First-principles data

BaCaSn(001) surface [Pnma], 4.8 Å thick; HSE03; ionization potential (IP): 2.3 eV
MgCN2(110) surface [I-42d], 9.5 Å thick; MS1 (remark: doubtful: the cells may differ in a second way, such as a distortion that only some of them made, so their differences needn't come from the stated change); ionization potential (IP): 6.3 eV
Ga3SiCPN2 [Pm]; B3LYP; computed E_g: 1.9 eV
Y2TaPd9 [P4/mmm]; r²SCAN+rVV10+SOC; density of states N(E) averaged over approximately E_F ± 0.4 eV: 0.174 states/eV per atom
VBiO3 [Pnma], (100) surface, 11.2 Å film; PBEsol; magnetic moment per atom: 0.4 μ_B/atom
In2GaP2As [P-3m1]; PBEsol; density of states N(E) averaged over approximately E_F ± 0.4 eV: 0.459 states/eV per atom
YRh4Ga6 [P-6m2], Co substituting for Rh (10-fold site), 1 in 12; r2SCAN; substitution energy E_sub: 1.3 eV
HfMoN [P3m1], P substituting for N, 1 in 9; HSE06; density of states N(E) averaged over approximately E_F ± 0.4 eV: 0.293 states/eV per atom
BaMgAg [Pnma]; rev-vdW-DF2; density of states N(E) averaged over approximately E_F ± 0.4 eV: 0.652 states/eV per atom
ordered Mg0.375Zn0.625O [R3m], V_O^{0} defect (site 3 of 8), 48-atom simulation cell, with respect to the elemental phases; WC (remark: doubtful: it includes the strain energy of another functional's geometry); formation enthalpy: 6.2 eV
Lu5Si3 [P6_3/mcm]; HSE06; density of states N(E) averaged over approximately E_F ± 0.4 eV: 0.378 states/eV per atom
Ge3Bi2Te6 [Cm], I_Te defect (site 4 of 6), 1/18 substitution; rVV10; substitution energy E_sub: -0.1 eV
stannite Cu2CdSnSe4 [I-42m], Ru_Sn defect, 1/4 substitution; r2SCAN; lattice constant a: 5.828 Å; c lattice constant: 11.32 Å; mean distance between the dopant and its 4 nearest neighbours: 2.374 Å; ΔV/V (per-atom volumes): -2.300 %
LiMnCl3 [R-3]; r²SCAN+rVV10; G_H: 16.75 GPa; modulus of elasticity (Hill average): 43.72 GPa; C11: 62.72 GPa; C12: 27.80 GPa; C13: 23.69 GPa; C33: 61.45 GPa
In3GaAl2AsP5 [Cm]; PET-OMAD-S (machine-learned potential); v_L (polycrystal): 5.247 km/s; polycrystalline transverse sound velocity: 2.840 km/s; Debye temperature derived from elastic moduli: 331.1 K
Y8IrZn2(100) surface [C2/m], 8.4 Å thick; HSE12s; density of states N(E) averaged over approximately E_F ± 0.2 eV: 0.944 states/eV per atom